DFT results

WNb (Pm-3m) by PBE => volume per atom 17.0 A^3/atom
zinc-blende SiGe by SCAN => volume per atom 21.3 A^3/atom